Simulation summary

ordered Si0.875Ge0.125 (P-43m) was studied in PET-OMat-S (machine-learned potential), where its isotropic shear modulus μ (Hill approximation) equals 58.84 GPa, its Hill Young's modulus E_H equals 143.1 GPa, its enthalpy of mixing ΔH_mix with respect to pure Fd-3m silicon and Fd-3m germanium equals 7.962 meV atom⁻¹, its isotropic Poisson ratio (VRH) equals 0.215, its H_V (empirical estimate) equals 8.885 GPa and its polycrystalline P-wave velocity equals 7.765 km s⁻¹.

A Ru-for-Co substitution in fluorite-type cobalt disilicide (Fm-3m) (site fraction 1/8) was studied in DFT (PBEsol), where its DOS within ~0.4 eV of E_F equals 0.382 states/eV per atom.

A nanosheet of Hf2SSe2Te (Pm) (1 ML) was studied in PET-OMAD-S (machine-learned potential) (remark: doubtful: it includes the strain energy of another functional's geometry), where its ΔH_f equals -1.25 eV per atom.

In the lab, HfO2 (monoclinic, P21/c) shows a band gap of 6.0 eV (approximate). t-hafnium dioxide was studied in revPBE, where its calculated max. energy gap near E_F equals 4.732 eV and its calculated HOMO-LUMO energy gap ΔE_HL equals 4.732 eV.

Within PET-OMat-S (machine-learned potential), ordered PdGe0.25Si0.75 (Pm) is found to have an isotropic shear modulus μ (Hill approximation) of 48.24 GPa, a Hill Young's modulus E_H of 129.5 GPa and a frequency of the highest optical mode at Γ in the computed cell of 351.5 cm⁻¹.

pyrite-type copper disulphide was studied in PBE+D3(BJ), where its DOS within ~0.4 eV of E_F equals 0.486 states/eV per atom.

Nb2Ta2Ba5O15 (P-3m1) was studied in DFT (PBEsol), where its ΔH_f equals -3.08 eV per atom.

Within DFT (PBEsol), a N-for-C substitution (next to 1 Si and 3 Sn) in SnSi2C3 (P3m1) (site fraction 1/12) is found to have a cell parameter a of 3.229 Å, a lattice constant c of 7.991 Å, a doped-site bond distance d_avg, averaged over the 4 nearest neighbours of 2.040 Å and a change in cell volume per atom of -0.965 %.

Within HSE06@PBE, the (0001) face of beta-trisilicon tetranitride (4.4 Å thick film) is found to have a VBM depth below vacuum of 6.76 eV.

Within DFT (PBEsol), a Te-for-Br substitution in ordered CsI0.5Br0.5 (I4/mmm) (-0.8% biaxial strain in the (001) plane, 1/8 doping) is found to have a total spin moment per cell of 1 μB and a maximum site-projected spin moment of 0.320 μB.

Within DFT (PBE), the (11-20) face of PdNi (R-3m) (3.9 Å thick film) is found to have a γ_surf of 1.90 J m⁻².

The (11-20) face of ordered In0.6Ga0.4As (Cm) (8.4 Å thick film) was studied in DFT (PBEsol), where its calculated E_g equals 0.97 eV.

Neutral As on the Nb site (site 1 of 2) in MoNbAs2 (P-3m1) (simulation box of 32 atoms) was studied in DFT (PBE), where its DOS within ~0.4 eV of E_F equals 0.465 states/eV per atom.

Within DFT (PBEsol), neutral interstitial F in potassium hexafluorotitanate(IV) (K2TiF6) (P-3m1) (supercell size: 27 atoms, reference: pure elements) is found to have a formation energy E_f of 0.91 eV.

Y2Sc3N5 (I4/mmm) was studied in r2SCAN+D3(BJ)-ATM (remark: doubtful: it includes the strain energy of another functional's geometry), where its ΔH_f equals -2.10 eV per atom.

A neutral Mn vacancy in Mn2Na2AsSb (P4mm) (supercell size: 24 atoms, reference: pure elements) was studied in SevenNet-0 (machine-learned potential), where its formation energy E_f equals 0.08 eV.